Calculated properties

hexagonal 2H-MoS2 (P63/mmc) with S sites 1% occupied by P (3.7×10²⁰ dopants/cm³), non-SOC calculation, bulk layered phase, ordered array of charge-neutral dopants, undoped lattice constants from r2SCAN+rVV10 by LAK on r²SCAN+rVV10 geometries (remark: not checked against measurements) → energy of the conduction valley at K relative to the band edge (undoped host) 0.038 eV, change on doping in the energy of the conduction valley at K relative to the band edge -0.001 eV
the gas-phase reaction Rh(acac)3 + H2 → RhH(acac)2 + Hacac, acac: acetylacetonato by ωB97M(2)//PBE0-D3(BJ) (remark: not checked against measurements; oxidative addition wasn't searched) → activation enthalpy at 298 K (one step, from separated reactants) 166.5 kJ/mol
gas-phase reaction Hf(NH2)3(NMe2) → Hf(NH2)3 + NMe2 by CCSD(T)//PBE0-D3(BJ) (remark: not checked against measurements; a structure keeps a stray imaginary mode) → bond dissociation enthalpy at 298 K 393.2 kJ/mol
amorphous indium gallium zinc oxide with an atomic ratio of In:Ga:Zn = 4:2:3, In atom (bonded to 6 O at 2.16 to 2.24 Å), defect-free, melt-quenched sample 3 by HSE06 on r²SCAN geometries (remark: such values missed their lab check, which had only other elements; a learned potential made the glass) → quadrupole coupling C_Q of ¹¹⁵In -116 MHz
gaseous SiOI, name: iodooxosilicon by r²SCAN-D4//ωB97X-D3(BJ) (remark: not checked against measurements) → vertical ionization energy 9.52 eV, vertical electron affinity 2.49 eV, adiabatic electron affinity 3.11 eV, anion vertical detachment energy 3.40 eV
α-cristobalite SiO2(101) with 4.9 single silanols per nm², band of the antisymmetric C-H stretch of CH3 bonded to C (2 modes per cell) at the reacting site after the step O-H* + Si(nPr)(OMe)3 → O-Si(nPr)(OMe)2* + MeOH, 1.6 nm² cell by PBEsol (remark: not checked against measurements; the product may have lower forms) → infrared intensity (per cell, field normal to the surface) 18 km/mol
amorphous MoO3 with 4.1 OH per nm² (a model of molybdenum's native oxide), reaction [C6H6N]* + HfCl4 → Cl* + [C6H6N]HfCl3 at a full inhibitor layer of aniline (bound by aniline + OH* → C6H6N* + H2O; 2.7 per nm²), less one molecule per cell,, 1.46 nm² cell, gas at 10 Pa by transition-state theory on HSE06-D3(BJ)//r²SCAN+rVV10 (remark: not checked against measurements; a structure isn't fully relaxed; no saddle was found; one patch of a glass that a learned potential made; the products lie above the transition state; with estimated vibrations) → log10 of the net rate per site in s⁻¹, ignoring competing reactions (150 °C) -8.2, log10 of the net rate per site in s⁻¹, ignoring competing reactions (250 °C) -5.2, log10 of the net rate per site in s⁻¹, ignoring competing reactions (350 °C) -3.5
cubic Sc2O3 in Ia-3, interstitial Cl by HSE06 (remark: a lower state may be missing; the host's gap may be too narrow; this method missed its lab check) → transition level above valence band (+3/+1) 0.92 eV, transition level below conduction band (+3/+1) 4.79 eV, transition level above valence band (+1/-1) 1.90 eV, transition level below conduction band (+1/-1) 3.82 eV
NiAl in Pm-3m, Mo on Ni's site at the antiphase boundary on (110), with a shift of 1/2[1-11], after sliding sideways from the ideal structure by r2SCAN (remark: not checked against measurements) → segregation energy (on the site nearest the fault plane, negative if bound) -0.056 eV
NH2/NH-terminated amorphous Si3N4 (4.3 NH2/nm², 4.3 NH/nm²), tricarbonyl(trimethylenemethane)ruthenium adsorbed on a full inhibitor layer of butanoic acid (bound by nPrCOOH + NH2* → C4H7O2* + NH3; 4.3 per nm²), less one molecule per cell,, in-plane cell area 1.16 nm² by HSE06-D3(BJ)//r²SCAN+rVV10 (remark: not checked against measurements; one patch of a glass that a learned potential made; the slab has a lower form) → molecular adsorption energy (negative if bound) -0.61 eV
the reaction CH3C(CH)CHC(CH2)CH3* + O* → CH3C(CH)CHC(CH)CH3* + OH* on Ru(10-15) by optB88-vdW//rev-vdW-DF2 (remark: the same calculation in rev-vdW-DF2 missed its lab check) → activation barrier from the separately adsorbed reactants 1.49 eV
4H-carborundum, complex of a B-on-C substitution and a C monovacancy (B_C–V_C), 4H polytype, charge +1, on the C site with 4 Si at 1.89 Å, atom: C with 4 Si at 1.84 to 1.93 Å, 3.1 Å from the defect by PBEsol ΔSCF on r²SCAN geometries (remark: such values missed their lab check) → core-level C 1s binding-energy shift (relative to the same site in the perfect crystal) 0.61 eV, core-level C 1s binding-energy shift (relative to the mean over C's sites in the perfect crystal) 0.59 eV
H2 adsorbed on bare InP(110), coverage 0.68 per nm², intact by r²SCAN+rVV10 (remark: this method missed its lab check) → adsorption energy (negative if bound) -0.10 eV
Σ83 (992)[1-10] symmetric tilt grain boundary in bcc Ta by RPBE (remark: the same calculation in r2SCAN missed its lab check; may depend on the cell's size) → grain boundary energy 1.149 J/m²
the reaction RuH(PF3)2* → RuH(PF3)* + PF3* on Ru/Si-terminated CsCl-type RuSi(110) by RPBE//rev-vdW-DF2 (remark: this method puts whole depositions too far uphill) → reaction energy (each species adsorbed separately) 0.09 eV
AlHBr2* → AlBr2* + H* on the Al-terminated Al3Ti(110) surface by rev-vdW-DF2 → Al-H distance in the transition state (breaking bond) 2.84 Å, magnitude of the transition state's imaginary frequency (rigid slab) 482 cm-1, net Bader charge on the adsorbate in the transition state -1.44 e, zero-point correction to the forward barrier -0.07 eV